DFT results

Q: What does r²SCAN with HSE06's shift give for amorphous In72Si22Ge6 oxide (remark: a learned potential made the glass)?
A: The refractive index at 633 nm is 1.939.

Task: estimate the r²SCAN with HSE06's shift result for Hf0.58Al0.42O1.069N0.48 glass (remark: a learned potential made the glass).
Answer: calculated band gap energy by the Tauc method 3.93 eV and refractive index at 633 nm 2.135

Q: What does r²SCAN with HSE06's shift give for amorphous Ge33As12Se55 (remark: a learned potential made the glass; this method failed a lab check: Tauc gap, between like materials)?
A: The calculated band gap energy by the Tauc method is 1.25 eV.

Q: What does r²SCAN with HSE06's shift give for Ge15S47Te38 glass (remark: a learned potential made the glass; this method failed a lab check: Tauc gap, between like materials)?
A: The calculated band gap energy by the Tauc method is 1.04 eV.

Q: What does a learned potential give for As18Si12Ge7S63 glass?
A: The mass per unit volume is 2.347 g/cm3, the atomic density (N) is 33.54 atoms/nm³ and the mean coordination number (MCN) is 2.567.

Task: estimate the DFT-r2SCAN result for 48.1Al2O3-37SiO2-14.8HfO2 glass (mol%) (remark: a learned potential made the glass).
Answer: ε(0) 8.06

Q: What does r²SCAN with HSE06's shift give for amorphous As14Se86 (remark: a learned potential made the glass; this method failed a lab check: Tauc gap, between like materials)?
A: The calculated band gap energy by the Tauc method is 1.48 eV.

Q: What does DFT-r2SCAN give for Ge33Se47Te20 glass (remark: a learned potential made the glass)?
A: The ε(0) is 11.8.

Task: estimate the r²SCAN with HSE06's shift result for amorphous Hf47Ti27Al26 oxide (remark: a learned potential made the glass).
Answer: calculated band gap energy by the Tauc method 4.44 eV and refractive index at 633 nm 2.093

Task: estimate the r²SCAN with HSE06's shift result for Si0.78Al0.22O1.569N0.214 glass (remark: a learned potential made the glass).
Answer: calculated band gap energy by the Tauc method 5.91 eV and refractive index at 633 nm 1.572

Task: estimate the r²SCAN+rVV10 result for Si43C15N42 glass (ρ = 2.741 g/cm³) (remark: a learned potential made the glass).
Answer: Young's modulus (Y) 234 GPa, mean bond length ⟨d⟩ 1.791 Å, formation energy relative to the pure elements -0.638 eV per atom and p -6.8 GPa

Task: estimate the DFT-r2SCAN result for Si0.75Zr0.25O0.633N0.911 glass (remark: a learned potential made the glass).
Answer: ε(0) 10.9

Task: estimate the r²SCAN with HSE06's shift result for As31Ga29Se40 glass (remark: a learned potential made the glass; this method failed a lab check: Tauc gap, between like materials).
Answer: calculated band gap energy by the Tauc method 1.47 eV

Q: What does r²SCAN+rVV10 give for amorphous Si53Zr24Ca16B7 oxide (remark: a learned potential made the glass)?
A: The density (d) is 3.166 g/cm3, the Young's modulus (Y) is 73.7 GPa, the avg. CN of cations is 4.71, the mean bond length ⟨d⟩ is 1.914 Å and the formation energy relative to the pure elements is -3.16 eV per atom.

Q: What does r²SCAN+D3 give for As24Ge11.5Se64.5 glass (remark: a learned potential made the glass)?
A: The energy of formation (E_form) is -0.0793 eV per atom.

Task: estimate the DFT-r2SCAN result for 65.5ZnO-17Ga2O3-17.5WO3 glass (mol%) (remark: a learned potential made the glass).
Answer: ε(0) 13.7